Computed values

| Compound | Functional | Mean Bader charge (W) [e] | Mean Bader charge (Be) [e] |
|---|---|---|---|
| hexagonal Laves phase WBe2 | r²SCAN | -1.62 | 0.81 |